Relaxed structures from a DFT study of a free-standing (111) film of 4 cation layers cut from polar orthorhombic (Pca21) HfO2; polar axis c, 1×2 cell, with 1 × (O²⁻ added on the positive face and O²⁻ taken off on the negative face) per 90 Å² cell

They can include metastable forms, forms that only their symmetry keeps from distorting, and reference structures, such as a clean host or a free molecule. Many lattices were held, and may come from another functional. Learned potentials proposed many of the starting structures, and made any amorphous part.

A film (32 Hf and 64 O atoms), relaxed in r2SCAN+rVV10:
96
Lattice="7.1084 0 0 7.0753 12.638 0 0 0 25" pbc="T T F"
O 8.741 5.288 7.013
O 12.359 11.435 6.979
O 0.994 0.133 7.106
O 7.02 8.584 7.141
O 4.831 6.053 7.151
O 3.514 2.654 7.274
O 7.01 2.581 7.724
O 10.767 8.677 7.713
O 8.912 10.181 7.778
Hf 3.389 4.853 7.859
Hf 7.081 11.267 7.949
Hf 1.838 1.61 8.028
Hf 5.435 7.751 8.001
Hf 8.739 8.135 8.091
Hf 10.945 10.789 8.145
Hf 5.118 1.865 8.328
Hf 7.325 4.562 8.286
O 3.479 0.299 8.595
O 7.114 6.581 8.778
O 5.225 4.031 8.873
O 9.044 3.678 9.001
O 12.7 9.99 9.067
O 6.127 0.292 9.215
O 9.981 6.411 9.179
O 8.085 11.504 9.726
O 8.168 8.525 9.986
O 1.579 1.391 10.063
O 5.154 7.65 10.076
O 4.378 2.121 10.185
O 10.641 10.858 10.295
O 7.212 4.607 10.418
Hf 3.391 0.368 10.794
Hf 7.009 6.769 10.854
Hf 5.347 3.728 11.026
Hf 7.066 0.139 11.056
Hf 8.808 3.274 11.07
Hf 10.663 6.574 11.108
Hf 12.29 9.623 11.073
Hf 8.782 10.127 11.073
O 3.35 4.496 11.173
O 6.866 2.269 11.584
O 6.749 10.783 11.596
O 10.463 8.594 11.662
O 5.434 5.724 11.786
O 5.04 0.134 11.925
O 8.691 6.521 11.912
O 9.029 12.077 11.975
O 6.392 8.292 12.188
O 2.758 1.96 12.254
O 8.156 3.995 12.965
O 11.605 10.342 13.016
O 5.088 3.41 13.067
O 8.68 9.713 13.111
O 7.133 0.29 13.363
O 10.751 6.587 13.375
Hf 6.946 2.417 13.729
Hf 10.519 8.751 13.793
Hf 8.88 5.668 13.872
Hf 12.393 11.988 13.902
Hf 5.183 5.312 14.043
O 6.883 6.428 14.05
Hf 8.728 11.67 14.027
Hf 3.455 2.247 14.121
Hf 7.109 8.532 14.083
O 3.367 0.138 14.218
O 3.3 4.298 14.64
O 6.827 10.56 14.602
O 5.366 1.495 14.804
O 8.951 7.728 14.758
O 1.448 2.019 14.882
O 5.119 8.372 14.881
O 6.448 3.963 15.121
O 10.001 10.319 15.171
O 8.601 5.486 15.906
O 8.164 12.238 15.915
O 4.736 5.91 16.03
O 12.31 11.861 16.099
O 3.421 2.33 16.306
O 7.179 8.632 16.316
Hf 6.967 10.666 16.717
Hf 4.993 1.122 16.84
Hf 1.608 1.334 16.846
Hf 3.29 4.443 16.843
Hf 5.276 7.795 16.822
Hf 8.752 7.222 16.929
Hf 6.826 4.512 17.002
O 10.424 8.414 17.08
Hf 10.482 10.627 17.063
O 8.465 3.393 17.451
O 3.285 0.13 17.586
O 6.819 1.143 17.582
O 5.116 3.683 17.608
O 6.826 6.497 17.638
O 12.395 9.826 17.638
O 8.632 10.432 17.8
O 9.849 5.942 18.021
